Calculated properties

Formula	Symmetry	System	Theory	Remark	Result
hafnium molybdenum nitride Hf5MoN6	P-62m	(10-10) facet, 4.6 Å thick film	r2SCAN+SOC	-	density of electronic states g(E) within roughly 0.2 eV on either side of the Fermi level 0.645 states/eV per atom
Hf3Cu4Si2	P-62m	(10-10) surface, 5.4 Å film	HSE06	-	density of electronic states g(E) within roughly 0.2 eV on either side of the Fermi level 0.519 states/eV per atom
Nb-Pt compound NbPt2	I4/mmm	-	r²SCAN	-	density of electronic states g(E) within roughly 0.2 eV on either side of the Fermi level 0.434 states/eV per atom; mean magnitude of the group velocity on the Fermi surface 5.063 10⁵ m/s
Hf-Pd-Ag-Al compound HfPdAgAl	F-43m	-	optB86b-vdW	-	density of electronic states g(E) within roughly 0.2 eV on either side of the Fermi level 0.405 states/eV per atom; mean magnitude of the group velocity on the Fermi surface 5.197 10⁵ m/s
Rh-In-Sn compound Rh2InSn	I4/mmm	-	SCAN+rVV10	-	density of electronic states g(E) within roughly 0.2 eV on either side of the Fermi level 0.439 states/eV per atom; mean magnitude of the group velocity on the Fermi surface 5.810 10⁵ m/s
Ti-Fe-Co-Sn compound TiFeCoSn	F-43m	(110) facet, 4.2 Å thick film	LDA	-	density of electronic states g(E) within roughly 0.2 eV on either side of the Fermi level 1.180 states/eV per atom; degree of spin polarisation around EF -42.51 %; max. atomic spin moment ms 0.833 μ_B
Ni-In-Bi compound Ni2In2Bi	P3m1	-	HSE06	-	density of electronic states g(E) within roughly 0.2 eV on either side of the Fermi level 0.363 states/eV per atom
Ba-Mg-Pt compound BaMg5Pt2	Immm	(010) facet, 4.1 Å thick film	LDA	doubtful	density of electronic states g(E) within roughly 0.2 eV on either side of the Fermi level 0.519 states/eV per atom
Ru-Co-Ag compound Ru2CoAg	P3m1	(11-20) facet, 8.1 Å thick film	AM05	-	density of electronic states g(E) within roughly 0.2 eV on either side of the Fermi level 1.149 states/eV per atom; degree of spin polarisation around EF -15.11 %; max. atomic spin moment ms 1.702 μ_B
strontium ruthenium iridium silicide SrRuIrSi2	I-4m2	(100) facet, 8.3 Å thick film	r²SCAN	-	density of electronic states g(E) within roughly 0.2 eV on either side of the Fermi level 0.512 states/eV per atom
BaIrRhSi2	I-4m2	(100) surface, 4.1 Å film	r²SCAN	-	density of electronic states g(E) within roughly 0.2 eV on either side of the Fermi level 0.471 states/eV per atom
Ti-Ni-Cu-Al compound TiNi2CuAl2	Amm2	-	PBEsol	-	density of electronic states g(E) within roughly 0.2 eV on either side of the Fermi level 0.673 states/eV per atom; arithmetic mean of the Voigt and Reuss shear moduli 59.65 GPa; aggregate Young's modulus Y (VRH) 159.2 GPa; Voigt-Reuss-Hill Poisson ratio ν_VRH 0.334; polycrystalline longitudinal sound velocity 6.196 km/s; shear sound speed (polycrystalline) 3.092 km/s
Sc-Ta compound Sc8Ta	I4/mmm	(001) facet, 4.5 Å thick film	r2SCAN+SOC	-	density of electronic states g(E) within roughly 0.2 eV on either side of the Fermi level 1.966 states/eV per atom
Sr-Rh-Zn compound Sr2RhZn	R3m	(11-20) facet, 6.5 Å thick film	r²SCAN	doubtful	density of electronic states g(E) within roughly 0.2 eV on either side of the Fermi level 0.595 states/eV per atom
Mo-Ru-Cu compound Mo2RuCu	P4mm	(110) facet, 4.5 Å thick film	LDA	doubtful	density of electronic states g(E) within roughly 0.2 eV on either side of the Fermi level 0.886 states/eV per atom
technetium phosphide Tc2P3	C2/m	(100) facet, 15.3 Å thick film	HSE06	-	density of electronic states g(E) within roughly 0.2 eV on either side of the Fermi level 0.299 states/eV per atom